Simulation summary

hexagonal La2O3 (P-3m1, no. 164), germanium-on-lanthanum substitution paired with a vacant lanthanum site, charge -1, spin 1/2, about C1 symmetry, nucleus: La with 7 O at 2.34 to 2.71 Å, 2.71 Å from the atom with the most spin / PBEsol on HSE06 geometries (remark: this charge is never the stable one; the isotropic part lacks core polarization) / isotropic ¹³⁹La hyperfine coupling a: -14.0 MHz / axial ¹³⁹La hyperfine coupling b (A∥ = a + 2b): 0.72 MHz